Simulation summary

Q: What does r²SCAN shifted to the HSE06 gap give for YCuSnS₃ (space group Cmcm)?
A: The calculated E_onset − Eg is 0.40 eV, the optical absorption edge at 10 μm⁻¹ (direct transitions only) is 2.94 eV, the 589 nm absorption coefficient due to k-conserving transitions is 0.00 per μm and the ideal solar cell efficiency η (thickness L = 0.5 μm, direct absorption) is 10.9 %.

Q: What does r²SCAN+rVV10 shifted to the HSE06 gap give for Na3PuSb2Te6 (space group C2/m)?
A: The calculated E_onset − Eg is 0.10 eV, the optical absorption edge at 10 μm⁻¹ (direct transitions only) is 2.61 eV, the 589 nm absorption coefficient due to k-conserving transitions is 2.9 per μm and the ideal solar cell efficiency η (thickness L = 0.5 μm, direct absorption) is 23.6 %.

Q: What does r²SCAN shifted to the HSE06 gap give for Ca₂GdOsO₆ (space group C2/m)?
A: The calculated E_onset − Eg is 0.52 eV, the optical absorption edge at 10 μm⁻¹ (direct transitions only) is 3.05 eV, the 589 nm absorption coefficient due to k-conserving transitions is 0.00 per μm and the ideal solar cell efficiency η (thickness L = 0.5 μm, direct absorption) is 6.4 %.

Q: What does r²SCAN shifted to the HSE06 gap give for Cs2Rb2RuO4 (space group C2/m)?
A: The calculated E_onset − Eg is 0.12 eV, the optical absorption edge at 10 μm⁻¹ (direct transitions only) is 3.58 eV, the 589 nm absorption coefficient due to k-conserving transitions is 1.7 per μm and the ideal solar cell efficiency η (thickness L = 0.5 μm, direct absorption) is 7.8 %.

Q: What does r²SCAN+rVV10 shifted to the HSE06 gap give for Na₃Sr₃AlAs₄ (space group P6₃mc)?
A: The calculated E_onset − Eg is 0.22 eV, the optical absorption edge at 10 μm⁻¹ (direct transitions only) is 2.67 eV, the 589 nm absorption coefficient due to k-conserving transitions is 2.6 per μm and the ideal solar cell efficiency η (thickness L = 0.5 μm, direct absorption) is 26.3 %.

Q: What does r²SCAN shifted to the HSE06 gap give for GaTi₂V₂Se₈ (space group Imm2)?
A: The calculated E_onset − Eg is 0.11 eV, the optical absorption edge at 10 μm⁻¹ (direct transitions only) is 1.80 eV, the 589 nm absorption coefficient due to k-conserving transitions is 21 per μm and the ideal solar cell efficiency η (thickness L = 0.5 μm, direct absorption) is 26.3 %.

Task: estimate the r²SCAN shifted to the HSE06 gap result for TlMn(SeO₄)₂ (space group C2/m).
Answer: calculated E_onset − Eg 1.18 eV, optical absorption edge at 10 μm⁻¹ (direct transitions only) 4.40 eV, 589 nm absorption coefficient due to k-conserving transitions 0.00 per μm and ideal solar cell efficiency η (thickness L = 0.5 μm, direct absorption) 1.0 %

Task: estimate the r²SCAN shifted to the HSE06 gap result for MgCdPdO4 (space group Imma).
Answer: calculated E_onset − Eg 0.38 eV, optical absorption edge at 10 μm⁻¹ (direct transitions only) 3.41 eV, 589 nm absorption coefficient due to k-conserving transitions 0.00 per μm and ideal solar cell efficiency η (thickness L = 0.5 μm, direct absorption) 8.2 %

Q: What does r²SCAN+rVV10 shifted to the HSE06 gap give for Na2Y2PaS6 (space group C2/m)?
A: The calculated E_onset − Eg is 0.06 eV, the optical absorption edge at 10 μm⁻¹ (direct transitions only) is 4.65 eV, the 589 nm absorption coefficient due to k-conserving transitions is 6.4 per μm and the ideal solar cell efficiency η (thickness L = 0.5 μm, direct absorption) is 21.4 %.

Task: estimate the r²SCAN+rVV10 shifted to the HSE06 gap result for CsAg₂SnCl₈ (space group P1̄).
Answer: calculated E_onset − Eg 0.00 eV, optical absorption edge at 10 μm⁻¹ (direct transitions only) 0.76 eV and ideal solar cell efficiency η (thickness L = 0.5 μm, direct absorption) 23.7 %

Task: estimate the r²SCAN+rVV10 shifted to the HSE06 gap result for Cs₂MnSnTe₄ (space group Fddd).
Answer: calculated E_onset − Eg 0.07 eV, optical absorption edge at 10 μm⁻¹ (direct transitions only) 2.15 eV, 589 nm absorption coefficient due to k-conserving transitions 8.6 per μm and ideal solar cell efficiency η (thickness L = 0.5 μm, direct absorption) 27.1 %

Q: What does r²SCAN+U shifted to the HSE06 gap give for BaNi₃FeO₈ (space group C2/m)?
A: The calculated E_onset − Eg is 0.24 eV, the optical absorption edge at 10 μm⁻¹ (direct transitions only) is 3.34 eV, the 589 nm absorption coefficient due to k-conserving transitions is 0.00 per μm and the ideal solar cell efficiency η (thickness L = 0.5 μm, direct absorption) is 14.0 %.

Task: estimate the r²SCAN shifted to the HSE06 gap + SOC result for Y₄AgBiS₈ (space group R3m).
Answer: calculated E_onset − Eg 0.05 eV, optical absorption edge at 10 μm⁻¹ (direct transitions only) 3.00 eV, 589 nm absorption coefficient due to k-conserving transitions 0.00 per μm and ideal solar cell efficiency η (thickness L = 0.5 μm, direct absorption) 9.4 %

Task: estimate the r²SCAN+rVV10 shifted to the HSE06 gap result for Rb3La2NpSe6 (space group C2/m).
Answer: calculated E_onset − Eg 0.25 eV, optical absorption edge at 10 μm⁻¹ (direct transitions only) 3.99 eV, 589 nm absorption coefficient due to k-conserving transitions 0.00 per μm and ideal solar cell efficiency η (thickness L = 0.5 μm, direct absorption) 13.6 %

Task: estimate the r²SCAN+rVV10 shifted to the HSE06 gap result for Tl₂PmDyS₄ (space group P2/m) (remark: 4f levels left out).
Answer: calculated E_onset − Eg 0.98 eV, optical absorption edge at 10 μm⁻¹ (direct transitions only) 3.75 eV, 589 nm absorption coefficient due to k-conserving transitions 0.00 per μm and ideal solar cell efficiency η (thickness L = 0.5 μm, direct absorption) 3.0 %

Q: What does r²SCAN shifted to the HSE06 gap give for chromium mononitride (space group P6₃/mmc)?
A: The calculated E_onset − Eg is 0.06 eV, the optical absorption edge at 10 μm⁻¹ (direct transitions only) is 2.57 eV, the 589 nm absorption coefficient due to k-conserving transitions is 0.00 per μm and the ideal solar cell efficiency η (thickness L = 0.5 μm, direct absorption) is 12.1 %.

Q: What does r²SCAN+U shifted to the HSE06 gap give for Ba2MnNbO6 (space group C2/c)?
A: The calculated E_onset − Eg is 0.14 eV, the optical absorption edge at 10 μm⁻¹ (direct transitions only) is 3.14 eV, the 589 nm absorption coefficient due to k-conserving transitions is 0.00 per μm and the ideal solar cell efficiency η (thickness L = 0.5 μm, direct absorption) is 7.1 %.

Q: What does r²SCAN+rVV10 shifted to the HSE06 gap give for La6RhCl11 (space group C2/m)?
A: The calculated E_onset − Eg is 0.19 eV, the optical absorption edge at 10 μm⁻¹ (direct transitions only) is 1.57 eV, the 589 nm absorption coefficient due to k-conserving transitions is 15 per μm and the ideal solar cell efficiency η (thickness L = 0.5 μm, direct absorption) is 28.0 %.

Q: What does r²SCAN shifted to the HSE06 gap give for Ce4CmO10 (space group I4/mmm)?
A: The calculated E_onset − Eg is 0.72 eV, the optical absorption edge at 10 μm⁻¹ (direct transitions only) is 3.11 eV, the 589 nm absorption coefficient due to k-conserving transitions is 1.2 per μm and the ideal solar cell efficiency η (thickness L = 0.5 μm, direct absorption) is 13.1 %.

Task: estimate the r²SCAN shifted to the HSE06 gap result for LaLuS3 (space group Cmcm).
Answer: calculated E_onset − Eg 1.13 eV, optical absorption edge at 10 μm⁻¹ (direct transitions only) 3.60 eV, 589 nm absorption coefficient due to k-conserving transitions 0.027 per μm and ideal solar cell efficiency η (thickness L = 0.5 μm, direct absorption) 6.0 %

Task: estimate the r²SCAN shifted to the HSE06 gap result for Ac₂PH₂Cl (space group P3̄m1).
Answer: calculated E_onset − Eg 0.39 eV, optical absorption edge at 10 μm⁻¹ (direct transitions only) 3.07 eV, 589 nm absorption coefficient due to k-conserving transitions 0.00 per μm and ideal solar cell efficiency η (thickness L = 0.5 μm, direct absorption) 11.0 %

Q: What does r²SCAN+rVV10 shifted to the HSE06 gap give for Rb₃NaCe₃Se₈ (space group R3̄m)?
A: The calculated E_onset − Eg is 0.13 eV, the optical absorption edge at 10 μm⁻¹ (direct transitions only) is 2.14 eV, the 589 nm absorption coefficient due to k-conserving transitions is 7.3 per μm and the ideal solar cell efficiency η (thickness L = 0.5 μm, direct absorption) is 26.7 %.

Q: What does r²SCAN+rVV10 shifted to the HSE06 gap give for SrCa2BiN (space group P4/mmm)?
A: The calculated E_onset − Eg is 0.04 eV, the optical absorption edge at 10 μm⁻¹ (direct transitions only) is 2.19 eV, the 589 nm absorption coefficient due to k-conserving transitions is 8.3 per μm and the ideal solar cell efficiency η (thickness L = 0.5 μm, direct absorption) is 25.6 %.

Task: estimate the r²SCAN shifted to the HSE06 gap result for Nb₂Ni₃Se₈ (space group Pbam).
Answer: calculated E_onset − Eg 0.34 eV, optical absorption edge at 10 μm⁻¹ (direct transitions only) 1.21 eV, 589 nm absorption coefficient due to k-conserving transitions 36 per μm and ideal solar cell efficiency η (thickness L = 0.5 μm, direct absorption) 16.6 %